Within HSE06 on r2SCAN geometries, an O atom (neighbours Zn at 1.99 Å (which has 4 O), Zn at 2.12 Å (4 O), In at 2.13 Å (3 O), In at 2.19 Å (5 O); 2.62 Å from the defect) at an O vacancy (charge +1; the missing O was bonded to 3 In and 1 Ga; nearest metals In at 2.3 Å, Ga at 2.3 Å, In at 2.4 Å, In at 2.5 Å and In at 3.6 Å) in a-InGaZnO4 at a low density of 4.75 g/cm³ (remark: a learned potential made the glass; this form is never the stable one in HSE06) is found to have a net s spin on the atom (in its PAW sphere) of 0.005 electrons and a net p spin on the atom (in its PAW sphere) of 0.050 electrons.
Within r2SCAN on HSE06 geometries, a Ti_{i} center in β-silicon nitride (charge +2, spin 1, about S6 symmetry, nucleus: Si with 4 N at 1.70 to 1.77 Å, 2.84 Å from the atom with the most spin, mean of 6 alike) is found to have a net spin on the atom (in its Voronoi cell) of 0.013 electrons.
Within r2SCAN-D4//ωB97X-D3(BJ), the gas-phase reaction e + GeH(NH2)2 → NH2⁺ + GeH(NH2) + 2e (remark: not checked against measurements) is found to have a thermochemical threshold energy at 0 K of 12.97 eV.
HfI4 adsorbed on a full inhibitor layer of trimethoxy(propyl)silane (bound by Si(nPr)(OMe)3 + H* → SiC5H13O2* + CH4O; 2.8 per nm²), less one molecule per cell, on a-SiO2 with a surface OH coverage of 4.1 per nm² (1.45 nm² of surface per supercell) was studied in transition-state theory on optB88-vdW//r2SCAN+rVV10 (remark: not checked against measurements; one patch of a glass that a learned potential made; the slab has a lower form; with estimated vibrations), where its Arrhenius activation energy of molecular desorption (250 °C) equals 1.46 eV, its log10 of the rate constant of molecular desorption in s⁻¹ (150 °C) equals 0.6, its log10 of the rate constant of molecular desorption in s⁻¹ (250 °C) equals 4.0 and its log10 of the rate constant of molecular desorption in s⁻¹ (350 °C) equals 6.2.
SiH2Cl2(ads) on clean Ru(0001) (coverage 0.99 per nm², reacted: split into SiCl2 (on Ru) and 2 × H (on Ru), 2 Si-H bonds opened) was studied in vdW-DF2, where its shortest bond from adsorbate Si to surface Ru equals 2.38 Å.
Within r2SCAN+rVV10, tetrakis(tert-butoxo)hafnium adsorbed on amorphous HfO2 with 6.7 OH per nm² (2.39 nm² cell) (remark: one patch of a glass that a learned potential made) is found to have a shortest distance from the molecule's Hf to the surface's O of 2.16 Å, a shortest distance from the molecule's O to the surface's Hf of 2.27 Å, a shortest distance from the molecule's O to the surface's H of 1.61 Å, an elongation of the molecule's most stretched Hf-O bond on adsorption of 17 % and a net Bader charge of the adsorbed molecule of 0.02 e.
Within RPBE//rev-vdW-DF2, the conversion of cyclo[C(CH2CH3)(SiI2)CHCHCHCH]* to cyclo[C(CH2CH3)(SiI)CHCHCHCH]* + I* over IrSi(011) (Si-terminated, axes chosen so that b < a < c) is found to have an activation barrier from the adsorbed reactant of 0.09 eV.
Within r2SCAN + T-matrix and Boltzmann transport, an Y_{Al} center in α-alumina (R-3c) (charge state 0, 1×10²⁰ defects per cm³) (remark: this method missed its lab check) is found to have a mean phonon-defect scattering rate (2 THz) of 1.3 ns⁻¹, a mean phonon-defect scattering rate (3 THz) of 18 ns⁻¹, a mean phonon-defect scattering rate (4 THz) of 230 ns⁻¹, a mean phonon-defect scattering rate (6 THz) of 140 ns⁻¹, a mean phonon-defect scattering rate (8 THz) of 120 ns⁻¹ and a mean phonon-defect scattering rate (12 THz) of 160 ns⁻¹.
Within HSE06 on r2SCAN geometries, an O atom (bonded to 3 Ga; 4.00 Å from the defect) at interstitial H (charge -1; as H on metal; nearest metals Zn at 1.7 Å, Ga at 1.7 Å, Zn at 3.1 Å, Ga at 3.2 Å and Zn at 3.2 Å) in non-crystalline Ga-Zn oxide of metal composition Ga:Zn = 5:1 (remark: such values missed their lab check; a learned potential made the glass; usually not the lowest form at this charge; includes a lasting rearrangement of the glass) is found to have a quadrupole coupling C_Q of ¹⁷O of 6.01 MHz.
Within CCSD(T)//ωB97X-D3(BJ), ion-pair production in the gas phase (e + PtOCl2 → PtCl2⁺ + O⁻ + e) (remark: not checked against measurements; a ground state's spin is unsure) is found to have a thermochemical threshold energy at 0 K of 11.72 eV.
Within DLPNO-CCSD(T)/CBS//B3LYP-D4 plus ωB97M-V/SMD solvation, the aqueous cleavage of the Si-C bond of Si(OH)3-CH2NH2 (a cluster model of a low-k film, as made or after a plasma) by F⁻ (microsolvated by 3 extra waters, 1 mol/L etchant, associative route) (remark: this method missed its lab check; the change with temperature is unreliable) is found to have a log10 of the Eyring rate per bond in s⁻¹ (80 °C, 1 mol/L of etchant) of -5.5.
Within r2SCAN+rVV10, zinc blende Al0.67Sc0.33N with Zn on 18.8% of the cation sites and compensating vacancies on 6.25% of the N sites (stress-free, one quasi-random Al23Sc16Zn9N45 cell) is found to have a mean Bader charge of Al of 2.47 e, a mean Bader charge of Sc of 1.86 e, a mean Bader charge of Zn of 0.98 e and a mean Bader charge of N of -2.12 e.
the ligand-exchange equilibrium [MoO(OH)3(H2O)] + NH2OH ⇌ [MoO(NH2OH)(OH)3] + H2O in water (ligand, in any protonation state: hydroxylamine) was studied in r2SCAN-D4/SMD//B3LYP-D4 with no outer waters (remark: not checked against measurements, and ωB97M-V/SMD's mean absolute error on binding constants is 8.1 log units), where its log10 of the equilibrium constant at 25 °C equals 7.4.
An O atom (of a hydroxyl; neighbours Zn at 1.97 Å (which has 4 O), Zn at 2.06 Å (4 O), Zn at 2.46 Å (5 O); H at 1.024 Å; 1.02 Å from the defect) at interstitial H (charge +1; as a hydroxyl; nearest metals Zn at 2.2 Å, Zn at 2.3 Å, In at 2.4 Å, Zn at 2.8 Å and In at 2.9 Å) in non-crystalline In-Zn oxide of metal composition In:Zn = 1:1 was studied in r2SCAN with half a core hole (remark: such values missed their lab check; a learned potential made the glass), where its shift of the onset of the O K-edge absorption (relative to the same atom without the defect) equals 1.37 eV and its shift of the centroid of the O K-edge absorption (relative to the same atom without the defect) equals 1.42 eV.
Within PBE0-D3(BJ)//ωB97X-D3(BJ), the gas-phase silylation Al(C2H5)3 + SiH4 → Al(C2H5)2(SiH3) + C2H6 (remark: not checked against measurements) is found to have a reaction enthalpy at 298 K of -23.5 kJ/mol.
The etch step (*Si)2(*SiF)SiF + HF(g) → (*Si)2SiF2 + *SiHF (HF breaking the Si-Si dimer bond) on Si(100) 2×1 with both atoms of every dimer bearing one F (periodic surface cell, 1.18 nm² in area) was studied in ωB97M-V//r2SCAN+rVV10 (remark: not checked against measurements), where its adsorption energy before reaction (negative if bound) equals -0.31 eV and its reaction energy (from the separated reactants to the product) equals -1.73 eV.
Sn at the coincidence interface of Cu(111) with Ta-terminated rock-salt TaN(111) (one solute atom per 0.72 nm², matched at 13:9 surface cells, rotated by 13.9°, TaN strained by -2.3% and -2.3%) was studied in DFT-r2SCAN (remark: not checked against measurements; an idealized interface, with no sites tried inside the TaN; the partner has distorted), where its segregation energy from a substitutional site in bulk Cu (negative if bound) (most stable site) equals -0.32 eV.
Within harmonic transition-state theory on rev-vdW-DF2, the transfer of one H atom from SiHN(C(CH3)(NCH(CH3)2))(CH(CH3)2)* to the Si-terminated CoSi2(111) surface, leaving SiN(C(CH3)(NCH(CH3)2))(CH(CH3)2)* (remark: this method missed its lab check on barriers) is found to have a log10 of the forward rate constant in s⁻¹ (200 °C) of 4.0, a log10 of the forward rate constant in s⁻¹ (300 °C) of 5.6, a log10 of the forward rate constant in s⁻¹ (400 °C) of 6.7 and a log10 of the backward rate constant in s⁻¹ (300 °C, per site at unit coverages) of 0.7.
the gas-phase silylation PtCl2(CO)2 + SiH4 → Pt(SiH3)Cl(CO)2 + HCl was studied in PW6B95-D3(BJ)//ωB97X-D3(BJ) (remark: not checked against measurements), where its reaction enthalpy at 298 K equals -22.1 kJ/mol.
oxygen vacancy in amorphous In–Zn–O (In:Zn = 2:1) (E_F = E_CBM, μ = ½E(O2)) was studied in HISS (remark: a learned potential made the glass; not checked against measurements), where its standard deviation over sites of the formation energy (charge +2) equals 0.53 eV.
the reaction NH3* → NH2* + H* on Si-terminated NiSi2(111) was studied in rev-vdW-DF2, where its N-H distance in the transition state (breaking bond) equals 1.49 Å, its magnitude of the transition state's imaginary frequency (rigid slab) equals 1349 cm-1, its net Bader charge on the adsorbate in the transition state equals -0.50 e and its zero-point correction to the forward barrier equals -0.20 eV.
Within RPBE//rev-vdW-DF2, CH3C(CH3)N* + O* -> CH3C(CH2)N* + OH* on Mo (110) is found to have an activation barrier from the separately adsorbed reactants of 1.42 eV.
the electron-induced loss of a singly charged fluorine cation from gas-phase CH2F2 leaving neutral CH2F and 2 free electrons was studied in PBE0-D3(BJ)//ωB97X-D3(BJ), where its thermochemical threshold energy at 0 K equals 22.40 eV.
Within r2SCAN+rVV10//rev-vdW-DF2, decomposition of adsorbed CH2CH to adsorbed CH2 and adsorbed CH on the Co(0001) surface (remark: the same calculation in rev-vdW-DF2 missed its lab check) is found to have an activation barrier from the adsorbed reactant of 0.89 eV.